Simulation summary

Within r2SCAN on r2SCAN+rVV10 geometries, a free-standing rock-salt (Fm-3m) GaN(110) slab with 3 cation layers (without adsorbed species) (remark: not checked against measurements) is found to have an energy of the crystal that it was cut from relative to the bulk wurtzite (P63mc) phase of 929.5 meV per cation.